Formula & Symmetry & System & Method & Remark & Result \\
\hline
rhenium & P63/mmc, No. 194 & free-standing (0001) nanofilm (thickness 0.22 nm), number of atomic layers N = 1 & PBEsol on rescaled r2SCAN geometries & the relaxation wasn't fully converged & density of states at the Fermi level 2.14 states/(eV atom) \\
Si(100)(2×1) with two H atoms per dimer (one on each Si) & - & etch step H2O2(g) → H2O (near the surface, with no covalent bond to it) + O (on the site's neighbour Si and a further Si), with the surface's Si-Si and P-Si parted (the first reaction of H2O2 near the Si-Si back bond of (*Si)2(*SiH)SiH; doped with P; P in place of a subsurface Si, two bonds from the site), supercell cross-section 1.18 nm² & RPBE//r2SCAN+rVV10 & not checked against measurements; a state is metallic, and so sensitive to the k-mesh; for very heavy doping, and the dopant's effect is uncertain by about 0.1 eV & reaction energy (from the separated reactants to the product) -3.40 eV \\
hydrogenated amorphous silicon carbide (SiC:H) with 42% H (modelled as Si40C44H60) & - & reaction Si-C + CH3OH → Si-OCH3 + H-C of one molecule with one Si-C bond, at one 1.89 Å bond picked for a low product, with the attacked Si bonded to 4 C, and the leaving C to 1 H and 3 Si at angles of 84°, 113° and 116° to the bond & rev-vdW-DF2 on r2SCAN+rVV10 geometries & the same calculation in r2SCAN+rVV10 missed its lab check on reaction energies; the glass is a bond-switching model & reaction energy (from the free gas and the empty glass, negative if favourable) -1.51 eV \\
bixbyite yttrium(III) oxide & - & Ge–N defect pair (Ge_Y–N_O), charge +3, spin 1/2, on the Y site with 6 O at a mean 2.28 Å, about C1 symmetry, nucleus: Y with 6 O at 2.20 to 2.42 Å, 3.27 Å from the atom with the most spin & HSE & - & net spin on the atom (in its Voronoi cell) 0.005 electrons; net s spin on the atom (in its PAW sphere) 0.001 electrons; net p spin on the atom (in its PAW sphere) 0.004 electrons; net d spin on the atom (in its PAW sphere) 0.004 electrons; net f spin on the atom (in its PAW sphere) 0.001 electrons \\